Simulation summary

Q: What does r²SCAN give for lithium niobate-type magnesium metagermanate?
A: The shear modulus μ is 119 GPa and the tensile modulus is 300 GPa.

Task: estimate the HSE result for monoclinic calcium magnesium telluride CaMg4Te5 [No. 12].
Answer: calculated band gap E_g 1.6 eV

Task: estimate the r²SCAN result for AgNiO3 [Cmmm].
Answer: K_0 191 GPa

Task: estimate the r²SCAN result for Pb7C2 [Pmma].
Answer: volumetric mass density 9.75 g/cm3, energy above the lowest-energy combination of other phases 288 meV atom⁻¹, cohesion energy 3.60 eV per atom and Fermi-level density of states 0.45 per eV per atom